compound & symmetry & system & functional & remark & electron effective mass [electron masses] & experimental value \\
\hline
Zn$_{2}$LiNa$_{3}$S$_{4}$ & Imm2 & uniaxially strained by +1.6% along [100] & r2SCAN & - & 0.26 & - \\
CuTe$_{2}$I & P2$_{1}$/c & - & r²SCAN+D4 & - & 0.56 & - \\
HfAl$_{2}$SrO$_{6}$ & P4/mmm & - & r²SCAN+rVV10 & - & 0.59 & - \\
HfTiO$_{4}$ & Cmmm & biaxial ε$_{∥}$ = +1.6%, (001) plane & LDA & - & 0.89 & - \\
dolomite MgCaC$_{2}$O$_{6}$ & R$\bar{3}$ & - & r2SCAN & - & 1.84 & - \\
SnGeSi$_{2}$O$_{8}$ & P1 & (001)-plane biaxial strain: +1%, cell clamped out of plane & LDA & - & 0.56 & - \\
BaCaTi2O6 & P4mm & - & SCAN & doubtful & 0.64 & - \\
Ba2NiB6O12 & R-3 & - & PBE & doubtful & 5.39 & - \\
Al$_{2}$LuLaO$_{6}$ & P4/mmm & - & rSCAN & - & 0.54 & - \\
ZrHfBa$_{2}$O$_{6}$ & Fm$\bar{3}$m & biaxial ε$_{∥}$ = +1%, (001) plane & r2SCAN & - & 0.50 & - \\
2H-GaP & - & biaxial ε$_{∥}$ = +0.8%, (10$\bar{1}$0) plane & GLLB-SC & - & 0.19 & unstrained GaP (zincblende, F-43m): electron mass = 0.35 m_e \\
NbScBa$_{2}$O$_{6}$ & C2/m & at the lattice parameters of Ba$_{2}$NdNbO$_{6}$ & PBEsol & doubtful & 0.68 & - \\